First-principles data

[r2SCAN+rVV10] bare Mo(110) slab, reaction [C6H5N]H* + SiH2(NEt2)2 → [C6H5N]SiH2(NEt2)* + HNEt2 (SiH2(NEt2)2 = bis(diethylamino)silane) at a full inhibitor layer of aniline (bound by aniline → C6H6N* + ½ H2; 2.6 per nm²), 1.54 nm² of surface per supercell (remark: an unconfirmed saddle): shorter reacting H-N distance at the transition state = 1.05 Å, max of the two reacting H-N distances at the TS = 1.94 Å, shorter reacting Si-N distance at the transition state = 1.89 Å, max of the two reacting Si-N distances at the TS = 2.70 Å
[r2SCAN+rVV10] hydroxylated monoclinic ZrO2(-111), with 4.5 bridging OH per nm², reaction O-H* + Zr(NMe2)4 → O-Zr(NMe2)3* + HNMe2 (Zr(NMe2)4 = tetrakis(dimethylamido)zirconium) at a full inhibitor layer of (dimethylamino)trimethylsilane (bound by SiMe3(NMe2) + H* → SiC3H9* + C2H7N; 3.0 per nm²), less one molecule per cell,, 1.33 nm² cell (remark: an unconfirmed saddle): H–N distance of the forming or breaking bond in the activated complex = 1.81 Å, Zr–O distance of the forming or breaking bond in the activated complex = 2.21 Å, O–H distance of the forming or breaking bond in the activated complex = 0.99 Å, Zr–N distance of the forming or breaking bond in the activated complex = 2.51 Å
[r2SCAN+rVV10] amorphous Si3N4 with 4.3 NH2 and 4.3 NH per nm², reaction N-H* + Hf(NMe2)4 → N-Hf(NMe2)3* + HNMe2 (Hf(NMe2)4 = tetrakis(dimethylamido)hafnium) at a full inhibitor layer of methanesulfonic acid (bound by MeSO3H + NH2* → CH3SO3* + NH3; 3.4 per nm²), 1.16 nm² cell (remark: one patch of a glass that a learned potential made; the slab has a lower form): shorter reacting H-N distance at the transition state = 1.02 Å, max of the two reacting H-N distances at the TS = 2.20 Å, shorter reacting Hf-N distance at the transition state = 2.29 Å, max of the two reacting Hf-N distances at the TS = 3.09 Å
[r2SCAN+rVV10] amorphous HfO2 with 6.7 OH per nm², reaction O-H* + HfCp(NMe2)3 → O-Hf(C5H5)(NMe2)2* + HNMe2 (HfCp(NMe2)3 = (cyclopentadienyl)tris(dimethylamido)hafnium) at a full inhibitor layer of iodoethane (bound by EtI → C2H5* + I*; 1.7 per nm²), less one molecule per cell,, 1.19 nm² cell (remark: one patch of a glass that a learned potential made): H–N distance of the forming or breaking bond in the activated complex = 1.33 Å, Hf–O distance of the forming or breaking bond in the activated complex = 3.74 Å, O–H distance of the forming or breaking bond in the activated complex = 1.22 Å, Hf–N distance of the forming or breaking bond in the activated complex = 2.19 Å
[r2SCAN+rVV10] non-crystalline SiO2 with 4.1 surface OH groups per square nanometer, reaction O-H* + Mo(NtBu)2(NMe2)2 → O-Mo(NtBu)2(NMe2)* + HNMe2 (Mo(NtBu)2(NMe2)2 = bis(tert-butylimido)bis(dimethylamido)molybdenum) at a full inhibitor layer of acetic acid (bound by AcOH + OH* → C2H3O2* + H2O; 3.4 per nm²), less one molecule per cell,, 1.45 nm² of surface per supercell (remark: an unconfirmed saddle; one patch of a glass that a learned potential made; the slab has a lower form): H–N distance of the forming or breaking bond in the activated complex = 1.24 Å, Mo–O distance of the forming or breaking bond in the activated complex = 3.43 Å, O–H distance of the forming or breaking bond in the activated complex = 1.24 Å, Mo–N distance of the forming or breaking bond in the activated complex = 2.08 Å
[r2SCAN+rVV10] TiN (100), bare, reaction RuCp2 → C10H9Ru* + H* (by C-H scission, with the H going to the surface's N; RuCp2 = bis(cyclopentadienyl)ruthenium) at a full inhibitor layer of 3-hexyne (bound by hexyne → C6H9* + ½ H2; 2.8 per nm²), 1.78 nm² of surface per supercell (remark: a spectator ligand has slipped on or left its metal; an unconfirmed saddle): H–N distance of the forming or breaking bond in the activated complex = 1.28 Å, C–H distance of the forming or breaking bond in the activated complex = 1.54 Å, C–Ti distance of the forming or breaking bond in the activated complex = 2.28 Å
[r2SCAN+rVV10] non-crystalline Ta2O5 with 4.7 surface OH groups per square nanometer, reaction O-H* + Hf(NMe2)4 → O-Hf(NMe2)3* + HNMe2 (Hf(NMe2)4 = tetrakis(dimethylamido)hafnium) at a full inhibitor layer of trimethoxy(propyl)silane (bound by Si(nPr)(OMe)3 + H* → SiC5H13O2* + CH4O; 1.6 per nm²), 1.27 nm² of surface per supercell (remark: one patch of a glass that a learned potential made; other bonds change too; the slab has a lower form): H–N distance of the forming or breaking bond in the activated complex = 1.46 Å, Hf–O distance of the forming or breaking bond in the activated complex = 2.16 Å, O–H distance of the forming or breaking bond in the activated complex = 1.13 Å, Hf–N distance of the forming or breaking bond in the activated complex = 2.22 Å